compound  case  method  remark  result
gas-phase reaction V(NEt2)4 → V(NEt2)3 + NEt2  -  PBE0-D3(BJ)  not checked against measurements  DH_298 (bond dissociation enthalpy) 270.1 kJ/mol; ΔS(298 K, 1 bar) for the reaction 213 J/(mol K)
amorphous InGaZnO4 (cooled at 3 K/ps)  O atom (bonded to 2 In, 1 Ga and 1 Zn at 1.89 to 2.43 Å), defect-free, quenched sample 2  r²SCAN  such values missed their lab check; a learned potential made the glass  ¹⁷O quadrupole coupling C_Q (eQV_zz/h) 2.80 MHz; EFG asymmetry parameter η 0.67
bimolecular gas-phase insertion step SiH2 + SiH4 → Si2H6  -  ωB97X-D3(BJ)  -  transition-state entropy at 298 K and 1 bar (relative to the separated reactants, singlet path) -121.7 J/(mol K); zero-point contribution to the transition-state enthalpy (relative to the separated reactants, singlet path) 13.0 kJ/mol
bare α-Al2O3(0001)  reaction Al(CF3COO)* + CF3COOH(g) → Al(CF3COO)2* + H* (on O) at a top Al atom (originally bonded to 3 O), 1.37 nm² cell  r²SCAN+rVV10  not checked against measurements; a state may be metastable  ΔE_uptake of the ligand -3.15 eV
electron-impact cracking of FeF(CO) gas to FeF⁺ + CO + 2e⁻  -  ωB97M-V//ωB97X-D3(BJ)  not checked against measurements  thermodynamic energy threshold E_thr at 0 K 9.29 eV
AlCpCl adsorbed on Al/Co-terminated CoAl(110)  -  RPBE//rev-vdW-DF2  the same calculation in rev-vdW-DF2 missed its lab check  energy of formation from Al(s), CH4(g), HCl(g) and H2(g) 4.01 eV
Te(iPr)2 adsorbed on bare Cu(111)  coverage 0.67 per nm², intact  vdW-DF2  -  minimum Te-Cu distance between adsorbate Te and surface Cu 2.77 Å
gas-phase reaction ZnH(NEtMe) → ZnH(NHMe) + C2H4  -  ωB97M(2)//PBE0-D3(BJ)  not checked against measurements  reaction enthalpy change, ΔH_rxn (298 K) 85.8 kJ/mol
amorphous In-Ga-O with In:Ga = 1:1  O atom (bonded to 2 In and 1 Ga at 1.87 to 2.12 Å), defect-free, quenched sample 2  HSE06 on r²SCAN geometries  such values missed their lab check; a learned potential made the glass  ¹⁷O quadrupole coupling C_Q (eQV_zz/h) 4.12 MHz
a free-standing (0001) film of 7 cation layers cut from wurtzite (P63mc) ZnO  bare  r²SCAN+rVV10  not checked against measurements; includes the effect of the field from its faces' net charge  surface excess stress per side of the slab, parallel to the 3.23 Å cell axis (negative if compressive) -4.66 N/m; excess in-plane normal force per unit width per face perpendicular to the 3.23 Å cell edge (positive in tension) -4.84 N/m; absolute excess shear stress per surface along the 3.23 Å lattice vector 0.15 N/m
Co_2/1T-SnS2 (monolayer)  lowest form found, including any reaction with the surface  PBEsol  the same calculation in r2SCAN+rVV10 missed its lab check; it reacts with the surface, and a lower structure may well be missing  E_b = [n E_adatom/slab − E_cluster/slab − (n − 1) E_slab]/n 0.35 eV; E_form per atom (vs. bulk metal) 0.37 eV; E_b/n relative to isolated gas-phase atoms (positive = bound) 5.45 eV
clean Si(001)-(2×1)  reaction BH3(g) → BH2* + H* (dissociative adsorption) at neighbouring atoms of two dimers in one row (bare Si and bare Si), 2.36 nm² cell  r²SCAN+rVV10  the path was followed in a higher electronic state  zero-point vibrational energy (ZPVE) correction to the reaction energy of the product relative to the separated reactants 0.08 eV
amorphous indium gallium zinc oxide with an atomic ratio of In:Ga:Zn = 3:1:2  In atom (bonded to 5 O at 2.03 to 2.40 Å), defect-free, quenched sample 1  r²SCAN with semicore states  such values missed their lab check, which had only other elements; a learned potential made the glass  ¹¹⁵In NQCC (C_Q) -385 MHz
neutral P atom interacting with a neutral Co atom in vacuum  lowest electronic state found, head-on collision, by centre-of-mass energy  scalar-relativistic Hartree-Fock  not checked against measurements  closest-approach distance at 1000 eV 0.4636 Å; closest-approach distance at 3000 eV 0.3082 Å
amorphous Si3N4 with 4.3 NH2 and 4.3 NH per 100 Å² of surface  reaction N-[C4H8O]* + Ru(EtCp)2 → N-Ru(EtCp)* + [C4H8O]EtCp* (Ru(EtCp)2 = bis(ethylcyclopentadienyl)ruthenium) at a full inhibitor layer of butanal (bound by butanal → C4H8O*; 0.9 per nm²), 1.16 nm² cell, gas at 10 Pa  transition-state theory on rev-vdW-DF2//r²SCAN+rVV10  not checked against measurements; a structure isn't fully relaxed; from a constrained structure, not a true saddle; its edge-sharing tetrahedra may be unusually reactive; one patch of a glass that a learned potential made; the slab has a lower form; with estimated vibrations  log10 of the first-order rate constant for reaction of the adsorbed species, in s⁻¹, at 250 °C -40.8
Cl–Si bond scission of SiCl* to Cl* + Si* over Ir(111)  -  harmonic transition-state theory on RPBE//rev-vdW-DF2  -  log10 k_f(200 °C) in s⁻¹ 0.0; log10 k_f(300 °C) in s⁻¹ 2.2; log10 k_f(400 °C) in s⁻¹ 3.8; base-10 logarithm of the per-site reverse rate constant in s⁻¹ at 300 °C and unit coverages 10.7
Pca2_1 ZrO2(001) ferroelectric capacitor with Co-terminated CoSi2(001) electrodes under short-circuit boundary conditions  8 cation planes thick, fluorite-type CoSi2 strained to fit the film, abrupt single-domain model, polarization counted from cubic fluorite  r²SCAN+rVV10  not checked against measurements  polarisation along the film normal at mid-thickness as a proportion of its bulk value 129 %
W(OH)Cl4(a) → WOCl4(a) + H(a) on the W(110) facet  -  rev-vdW-DF2  this method missed its lab check  activation energy from the adsorbed reactant 0.73 eV
the reaction CF3C(O)2CHC(CF3)O* → hfac* + O* on Rh(211)  hfac: hexafluoroacetylacetonate  RPBE//rev-vdW-DF2  -  activation energy from the adsorbed reactant 0.05 eV
amorphous HfO2 with 6.7 OH per nm²  reaction [CH3O3S]* + HfCp(NMe2)3 → NMe2* + [CH3O3S]Hf(C5H5)(NMe2)2* (HfCp(NMe2)3 = (cyclopentadienyl)tris(dimethylamido)hafnium) at a full inhibitor layer of methanesulfonic acid (bound by MeSO3H + OH* → CH3SO3* + H2O; 4.2 per nm²), 1.19 nm² cell, gas at 10 Pa  transition-state theory on r²SCAN+rVV10  not checked against measurements; from a constrained structure, not a true saddle; one patch of a glass that a learned potential made; with estimated vibrations  Arrhenius activation energy referenced to the adsorbed state at 250 °C 1.98 eV; log10 of the first-order pre-exponential factor for reaction of the adsorbed species in s⁻¹ at 250 °C 8.1; log10 of the first-order rate constant for reaction of the adsorbed species, in s⁻¹, at 250 °C -10.9; log10 of the site-normalized forward reaction rate in s⁻¹ at 250 °C, treating the reaction as irreversible -19.6
amorphous indium gallium zinc oxide with an atomic ratio of In:Ga:Zn = 4:2:3  O atom (bonded to 1 In, 1 Ga and 2 Zn; 3.32 Å from the defect) at an O vacancy (charge +2; the missing O was bonded to 1 In, 1 Ga and 1 Zn; nearest metals Zn at 2.0 Å, Ga at 2.5 Å, In at 2.5 Å, Zn at 3.2 Å and Ga at 3.6 Å)  LAK on r²SCAN geometries  such values missed their lab check; a learned potential made the glass  ¹⁷O quadrupole coupling C_Q (eQV_zz/h) 3.38 MHz
the reaction CH2C* → CH2* + C* on Al/Sc-terminated Al3Sc(111)  -  rev-vdW-DF2  -  length of the breaking C-C bond at the TS 2.20 Å; rigid-slab imaginary frequency at the first-order saddle point, given as a positive number 529 cm⁻¹; net atomic Bader charges summed over the adsorbate in the transition state -3.16 e; change in forward activation energy on including zero-point energy -0.12 eV
antipolar o-ZrO2 (Pbca) with 6.25% Y cation substitution compensated by 1.56% vacancies on the O sublattice  clamped to the polar phase's (001) plane at -2% biaxial strain, in its own lowest orientation, one quasi-random Zr30Y2O63 cell  HSE06 on r²SCAN+rVV10 geometries  not checked against measurements  energy relative to the polar o-phase (Pca2_1) film -29.5 meV per formula unit
F⁻ + TiF3(AsH3)⁺ ion-pair channel of gas-phase TiF4(AsH3) under electron impact  -  r²SCAN-D4//ωB97X-D3(BJ)  not checked against measurements  thermodynamic energy threshold E_thr at 0 K 9.62 eV